DFT (PBE) run on GaSb [Pm-3m] finished: cell volume per atom = 24 Å³ per atom